Simulation summary

formula  symmetry  method  result
Hf4Ni3Ir  Pm  r²SCAN  mean Hf Bader volume 14.1 Å³; mean Ni Bader volume 17.5 Å³; mean Ir Bader volume 24.3 Å³
Mg4B6O12S  I-43m  r²SCAN  V_zz at the Mg nucleus -0.178 ×10²¹ V/m²; asymmetry parameter of the electric field gradient at Mg 0.00; magnitude of C_Q(Mg) 0.856 MHz; highest Mg NQR frequency 0.257 MHz; V_zz at the B nucleus -0.136 ×10²¹ V/m²; asymmetry parameter of the electric field gradient at B 0.00